Computed values

According to r²SCAN, a vanadium substitutional on Si in α-quartz O2Si in P3_221 (charge +1, atom: Si with 4 O at 1.60 to 1.68 Å, 3.2 Å from the defect) has a net Bader charge on Si in the ground state of 3.22 e and a Bader charge difference Δq of Si (defective minus pristine crystal) of -0.01 e.
At the r2SCAN on r2SCAN+rVV10 geometries level, a surface Si atom (bonded to 3 Si, and to Si of the adsorbate; 0.2 Å below the adsorbate-free surface's top heavy atom) beside the adsorbed product of the step SiMe3(NMe2) → SiMe3* + NMe2* on bare Si(100), with buckled dimers (p(2×2)) (coverage 0.85 per nm²) (remark: the product may have lower forms) shows a net Bader charge of the silicon atom in the ground state of 0.01 e and a Q_Bader of Si (final state, incl. core-hole charge) of -1.44 e.